First-principles data

Calculations on Ni2PdF8 (C2/m) (T/K = 600) with r²SCAN+U yield a median mean free path of heat carriers of 13 nm, a median phonon group velocity (heat-carrying modes) of 2.6 km s⁻¹ and a κ-weighted median phonon relaxation time of 4.3 ps.